DFT results

hybrid DFT (HSE06) run on TaNbCu2Al2 (Amm2), neutral Al-on-Cu antisite defect (site 2 of 3), supercell of 36 atoms finished: mean density of states in a window of roughly ±0.4 eV centred on E_F = 0.378 states/eV per atom
optPBE-vdW run on Ca2AgCu4As3 (P-4m2) finished: mean density of states in a window of roughly ±0.4 eV centred on E_F = 0.301 states/eV per atom
MS-PBEl run on Ni3Ge2 (P2/c), Ga-on-Ge substitution (6-fold site), 1/12 substitution finished: mean density of states in a window of roughly ±0.4 eV centred on E_F = 0.491 states/eV per atom
GFN1-xTB (tight binding) run on NiAs-type TiS, B-on-S substitution, 1/18 substitution finished: mean density of states in a window of roughly ±0.4 eV centred on E_F = 3.145 states/eV per atom
DFT-PBEsol run on V2PdCu (P4/mmm), neutral missing Cu atom, supercell of 32 atoms finished: mean density of states in a window of roughly ±0.4 eV centred on E_F = 1.048 states/eV per atom
hybrid DFT (HSE06) run on HfTe3 (P21/m) finished: mean density of states in a window of roughly ±0.4 eV centred on E_F = 0.239 states/eV per atom
DFT-PBEsol run on MnCo2Sn (Fm-3m), Cd-on-Sn substitution, 25% Cd doping (remark: doubtful) finished: mean density of states in a window of roughly ±0.4 eV centred on E_F = 0.667 states/eV per atom, DOS spin polarization near E_F = 32.49 %
OFR2 run on Co2ZrSi2 (I4/mmm), Cd-on-Co substitution, 25% Cd doping finished: mean density of states in a window of roughly ±0.4 eV centred on E_F = 0.599 states/eV per atom
HSEsol run on Hf5ZrC2P2 (Amm2) finished: mean density of states in a window of roughly ±0.4 eV centred on E_F = 0.294 states/eV per atom
DFT (r2SCAN) run on ZrSnSe4 (P-1) finished: mean density of states in a window of roughly ±0.4 eV centred on E_F = 0.241 states/eV per atom
vdW-DF2 run on ScFe6Ge4 (R-3m) (remark: not the ground state) finished: mean density of states in a window of roughly ±0.4 eV centred on E_F = 1.014 states/eV per atom, DOS spin polarization near E_F = -31.27 %, maximum atom-resolved spin moment = 1.886 μ_B
hybrid DFT (HSE06) run on Y2Pd2Si (C2/m) finished: mean density of states in a window of roughly ±0.4 eV centred on E_F = 0.464 states/eV per atom
BLYP run on VZn3Ga3 (R-3m) finished: mean density of states in a window of roughly ±0.4 eV centred on E_F = 0.306 states/eV per atom
AM05 run on Pd4CuAl3 (P4/mmm) finished: mean density of states in a window of roughly ±0.4 eV centred on E_F = 0.329 states/eV per atom
r2SCAN+rVV10 run on TiNb5Mo6 (Immm), neutral Mo vacancy (next to 7 Nb and 1 Ti), 24-atom cell finished: mean density of states in a window of roughly ±0.4 eV centred on E_F = 0.920 states/eV per atom
DFT (r2SCAN) run on Li2SiGe3As6 (P1) finished: mean density of states in a window of roughly ±0.4 eV centred on E_F = 0.065 states/eV per atom, arithmetic mean of the Voigt and Reuss shear moduli = 27.54 GPa, E_Hill = 69.99 GPa, alloy formation enthalpy from the Imm2 parent compounds LiGe2As3 and LiSi2As3 = -0.107 meV/atom, Voigt-Reuss-Hill Poisson ratio ν_VRH = 0.271, polycrystalline P-wave velocity = 4.494 km/s
DFT (r2SCAN) run on Pt3Cu8 (C2/m), Co-on-Pt substitution (next to 11 Cu and 1 Pt), 1/9 substitution finished: mean density of states in a window of roughly ±0.4 eV centred on E_F = 0.340 states/eV per atom, DOS spin polarization near E_F = -6.54 %, net spin magnetization integrated over the cell = 1.937 μ_B, maximum atom-resolved spin moment = 1.954 μ_B
GFN1-xTB (tight binding) run on TaW2MoSe8 (P-6m2) finished: mean density of states in a window of roughly ±0.4 eV centred on E_F = 0.301 states/eV per atom
DFT (r2SCAN) run on YCo9Si2 (I41/amd), Ni substituting for Co (12-fold site), 1 in 18 finished: mean density of states in a window of roughly ±0.4 eV centred on E_F = 0.919 states/eV per atom, DOS spin polarization near E_F = -52.83 %, net spin magnetization integrated over the cell = 21.39 μ_B, maximum atom-resolved spin moment = 1.392 μ_B
DFT-PBEsol run on gupeiite (Fe3Si), Mo-on-Fe substitution (next to 4 Fe and 4 Si), 8.33% Mo doping finished: mean density of states in a window of roughly ±0.4 eV centred on E_F = 0.882 states/eV per atom, DOS spin polarization near E_F = 18.11 %, net spin magnetization integrated over the cell = 15.36 μ_B, maximum atom-resolved spin moment = 2.320 μ_B
hybrid DFT (HSE06) run on Mg2YSnN (P4/mmm), neutral Mg-on-Y antisite, 30-atom cell finished: mean density of states in a window of roughly ±0.4 eV centred on E_F = 0.104 states/eV per atom
optB88-vdW run on SrAgIn2 (Cmcm) finished: mean density of states in a window of roughly ±0.4 eV centred on E_F = 0.403 states/eV per atom
TM run on Ga3Al3N4As2 (P3m1) finished: mean density of states in a window of roughly ±0.4 eV centred on E_F = 0.116 states/eV per atom
hybrid DFT (HSE06) run on GdPd2O4 (I41/a), neutral C interstitial, 28-atom cell finished: mean density of states in a window of roughly ±0.4 eV centred on E_F = 0.047 states/eV per atom, DOS spin polarization near E_F = 56.84 %, maximum atom-resolved spin moment = 6.935 μ_B
r2SCAN+rVV10 run on Nb2Cr3Si (P63/mmc), Ge-on-Si substitution, 1/6 substitution finished: mean density of states in a window of roughly ±0.4 eV centred on E_F = 0.514 states/eV per atom
LAK run on Nb6CoRh (Pm-3) finished: mean density of states in a window of roughly ±0.4 eV centred on E_F = 0.832 states/eV per atom
mBEEF run on Ti6AuAs2 (P31m), neutral missing Ti atom (11-fold site), supercell of 27 atoms (remark: doubtful: a label or description may not fit the structure that was computed) finished: mean density of states in a window of roughly ±0.4 eV centred on E_F = 0.860 states/eV per atom
BLYP run on Ti3MoNi4Si4 (Pm), neutral Ti vacancy (site 2 of 3), 24-atom cell finished: mean density of states in a window of roughly ±0.4 eV centred on E_F = 0.590 states/eV per atom
DFT-PBEsol run on Au3Cu2 (I4/mmm), Fe-on-Cu substitution, 1/10 substitution finished: mean density of states in a window of roughly ±0.4 eV centred on E_F = 0.399 states/eV per atom, DOS spin polarization near E_F = -31.67 %, net spin magnetization integrated over the cell = 3.052 μ_B, maximum atom-resolved spin moment = 3.010 μ_B
GAM run on Ca2Pd4Ga3Sn (P-4m2), neutral Sn-on-Pd antisite defect (site 2 of 3), supercell of 30 atoms finished: mean density of states in a window of roughly ±0.4 eV centred on E_F = 0.460 states/eV per atom
DFT (r2SCAN) run on Hf2Ir2CoNiAl2 (P-4m2), Ru-on-Ir substitution (site 1 of 2), 1/8 substitution (remark: doubtful) finished: mean density of states in a window of roughly ±0.4 eV centred on E_F = 0.373 states/eV per atom, DOS spin polarization near E_F = 32.51 %, net spin magnetization integrated over the cell = 4.048 μ_B, maximum atom-resolved spin moment = 1.348 μ_B
DFT (LDA) run on Cs4TlBi3 (Pmm2), neutral F interstitial, 32-atom cell finished: mean density of states in a window of roughly ±0.4 eV centred on E_F = 0.419 states/eV per atom